[vdW-DF2] CF3COOH on H-covered Ru(0001) (θ_H = 1 ML, fcc hollows), coverage 0.99 × 10¹⁴ cm⁻², molecular state (remark: not checked against measurements; at best metastable, as a reacted form is lower in r2SCAN+rVV10): ΔE_ads (negative means binding) = -0.32 eV
[rev-vdW-DF2] SiCl4 on an otherwise clean Cu(111) surface, coverage 1.14 × 10¹⁴ cm⁻², molecular state (remark: the same calculation in r2SCAN+rVV10 missed its lab check; at best metastable, as a reacted form is lower in r2SCAN+rVV10): ΔE_ads (negative means binding) = -0.38 eV
[RPBE-D3//r2SCAN+rVV10] BuOH adsorbed on α-cristobalite SiO2(101) with 2.4 OSiMe3 and 2.4 OH per nm², coverage 0.61 × 10¹⁴ cm⁻², molecular state (remark: not checked against measurements; one of several forms of this termination): ΔE_ads (negative means binding) = -0.74 eV
[rev-vdW-DF2//r2SCAN+rVV10] Ta(NtBu)(NEt2)3 adsorbed on bare monoclinic HfO2(-111), coverage 0.57 × 10¹⁴ cm⁻², molecular state (remark: not checked against measurements): ΔE_ads (negative means binding) = -2.12 eV
[r2SCAN+rVV10] 1,2,4-triazole adsorbed on bare W(110), coverage 0.88 × 10¹⁴ cm⁻², molecular state (remark: this method missed its lab check): ΔE_ads (negative means binding) = -2.57 eV
[rev-vdW-DF2] Mo(NMe2)4 adsorbed on TiN(111), with a full layer of O in the places of the next N, coverage 1.08 per nm², intact (remark: not checked against measurements; an idealized termination; a bond of the surface opens): ΔE_ads (negative means binding) = -1.46 eV
[HSE06-D3//r2SCAN+rVV10] benzaldehyde adsorbed on Si0.5Ge0.5(100)-(2×1), with one H on each dimer atom, coverage 0.82 × 10¹⁴ cm⁻², molecular state (remark: not checked against measurements; one random arrangement of the alloy; at best metastable, as a reacted form is lower in r2SCAN+rVV10): ΔE_ads (negative means binding) = -0.50 eV
[RPBE//rev-vdW-DF2] AlH3 on the mixed aluminum/nickel-terminated NiAl (110) surface (remark: the same calculation in rev-vdW-DF2 missed its lab check): binding energy to the surface (negative if bound) = -1.62 eV, energy of formation from Al(s) and H2(g) = -0.32 eV
[r2SCAN+rVV10] AlEt3 adsorbed on amorphous Al2O3 with 7.2 OH per nm², coverage 0.90 × 10¹⁴ cm⁻², molecular state (remark: not checked against measurements; one small patch, and a learned potential made the glass; counts from the monomer, though the vapour can be largely dimers; the surface is metastable, as it has a lower form): ΔE_ads (negative means binding) = -2.03 eV
[ωB97M-V//r2SCAN+rVV10] H2S adsorbed on the clean, buckled-dimer Si(100)-p(2×2) surface, coverage 0.85 × 10¹⁴ cm⁻², molecular state (remark: the same calculation in r2SCAN+rVV10 missed its lab check; at best metastable, as a reacted form is lower in r2SCAN+rVV10): ΔE_ads (negative means binding) = -0.98 eV
[HSE06-D3//r2SCAN+rVV10] OH on the clean bixbyite Y2O3(111) surface, coverage 0.52 × 10¹⁴ cm⁻², molecular state (remark: not checked against measurements): ΔE_ads (negative means binding) = -2.22 eV
[ωB97M-V//r2SCAN+rVV10] tBuCOOH adsorbed on bare Cu2O(111), coverage 0.81 × 10¹⁴ cm⁻², molecular state: ΔE_ads (negative means binding) = -1.88 eV
[ωB97M-V//r2SCAN+rVV10] SO2(ads) on freestanding ML-MoS2, coverage 0.72 × 10¹⁴ cm⁻², molecular state (remark: not checked against measurements): ΔE_ads (negative means binding) = -0.24 eV
[r2SCAN+rVV10//rev-vdW-DF2] EtCpH on Ni(111), EtCpH: 1-ethylcyclopentadiene (remark: the same calculation in rev-vdW-DF2 missed its lab check): binding energy to the surface (negative if bound) = -1.96 eV, formation energy relative to CH4(g) and H2(g) = 6.06 eV
[rev-vdW-DF2] CH3 adsorbed on Al-terminated θ-CuAl2(001) precovered with 15.7 Al per nm², supercell area of 1.46 nm² (remark: this method missed its lab check on clean surfaces): binding energy to the surface (negative if bound) = -2.37 eV, adsorption energy relative to that on the clean surface (positive = destabilized) = -0.10 eV
[r2SCAN+rVV10] InMe3 adsorbed on fluorinated anatase TiO2(101), with 5.2 terminal F and 5.2 bridging F per nm², coverage 0.86 × 10¹⁴ cm⁻², molecular state (remark: not checked against measurements; the gap nearly closes, so it's sensitive to the cell and method; at best metastable, as a reacted form is lower in r2SCAN+rVV10): ΔE_ads (negative means binding) = -0.80 eV